First-principles data

r2SCAN ΔSCF run on amorphous In-Ga-Zn oxide (In:Ga:Zn = 2:1:1), O atom (neighbours Ga at 1.89 Å (which has 4 O), In at 2.14 Å (5 O), In at 2.15 Å (5 O); 2.33 Å from the defect) at an O vacancy holding one H (charge -1; as H on metal; the missing O was bonded to 1 In, 1 Ga and 1 Zn; nearest metals In at 2.2 Å, In at 2.6 Å, Ga at 3.3 Å, Zn at 3.6 Å and Ga at 3.8 Å) (remark: not checked against measurements; a learned potential made the glass; it may ionize in a larger cell; metals trap two of the electrons, and in HSE06 such forms are almost never as stable as charge +1; includes a lasting rearrangement of the glass; without the cell's charged background, about 0.2 eV higher per unit of positive charge) finished: O 1s chemical shift in binding energy, referenced to the average of all O sites in the defect-free film = 0.26 eV